First-principles data

[B3LYP-D4/C-PCM with no outer waters] aqueous-phase [Sn(C2H3O2)(OH)(H2O)], distorted trigonal pyramidal, singlet, ligand bound by 1 carboxyl O; ligand, in any protonation state: acetate: length of the O–H bond to the most positive H atom = 0.972 Å, ZPE = 228.3 kJ/mol, coordination number of Sn = 3
[B3LYP-D4/C-PCM with no outer waters] aqueous [Sn(C3H2O4)(OH)3(H2O)]⁻, distorted octahedral, singlet, ligand bound by 2 carboxyl O; ligand, in any protonation state: malonate: length of the O–H bond to the most positive H atom = 0.973 Å, ZPE = 307.9 kJ/mol, coordination number of Sn = 6
[B3LYP-D4/C-PCM with no outer waters] aqueous-phase [Bi(C2O4)(OH)(H2O)3], pentagonal pyramidal, singlet, ligand bound by 2 carboxyl O; ligand, in any protonation state: oxalate: length of the O–H bond to the most positive H atom = 0.972 Å, ZPE = 286.9 kJ/mol, coordination number of Bi = 6
[B3LYP-D4/C-PCM with no outer waters] aqueous-phase [Au(HSO4)(H2O)], linear, singlet, ligand bound by 1 sulfuryl O, protonated at sulfuryl O; ligand, in any protonation state: sulfate: length of the O–H bond to the most positive H atom = 0.975 Å, ZPE = 140.0 kJ/mol, coordination number of Au = 2
[B3LYP-D4/C-PCM with no outer waters] aqueous [NiCl(H2O)5]²⁺, octahedral, doublet (remark: spin-contaminated): length of the O–H bond to the most positive H atom = 0.976 Å, ZPE = 340.0 kJ/mol, coordination number of Ni = 6
[B3LYP-D4/C-PCM with no outer waters] [Cr(NH3)(H2O)5]²⁺(aq), octahedron, 2S+1 = 5: length of the O–H bond to the most positive H atom = 0.972 Å, ZPE = 413.4 kJ/mol, coordination number of Cr = 6
[B3LYP-D4/C-PCM with no outer waters] [Ce(C6H5O7)(H2O)5]⁺ cation in water, dodecahedral, singlet, ligand bound by 1 alcohol O and 2 carboxyl O, protonated at carboxyl O; ligand, in any protonation state: citrate: length of the O–H bond to the most positive H atom = 0.971 Å, ZPE = 621.6 kJ/mol, coordination number of Ce = 8